Calculations on tetragonal (P42/nmc) ZrO2 doped with 6.25 at.% Ce (cation basis) (-2% biaxial strain relative to the polar phase's (001) plane, lowest-energy orientation for this phase, one Zr30Ce2O64 SQS cell) with LDA (remark: the same calculation in r2SCAN+rVV10 missed its lab check) yield a total energy difference with respect to the Pca2_1 ferroelectric film of -20.8 meV per formula unit. With r²SCAN, we obtain for HfO2 with the monoclinic P21/c crystal structure (lattice-matched to the polar phase's (111) plane under -3% biaxial strain, in its own preferred orientation by energy) (remark: not checked against measurements; the monoclinic phase is strongly distorted) a total energy difference with respect to the Pca2_1 ferroelectric film of -30.7 meV per formula unit. With r²SCAN, we obtain for polar orthorhombic (Pca21) ZrO2 with Ti on 6.25% of the cation sites (-1% biaxial strain relative to the polar phase's (111) plane, lowest-energy orientation for this phase, one Zr30Ti2O64 SQS cell) (remark: not checked against measurements) a total energy difference with respect to the Pca2_1 ferroelectric film of 0.0 meV per formula unit. Calculations on Sr-doped monoclinic ZrO2 (P21/c) with Sr on 3.12% of cation sites and charge-compensating vacancies on 1.56% of O sites (+1% biaxial strain relative to the polar phase's (111) plane, lowest-energy orientation for this phase, one Zr31SrO63 SQS cell) with r²SCAN (remark: not checked against measurements) yield a total energy difference with respect to the Pca2_1 ferroelectric film of 24.7 meV per formula unit.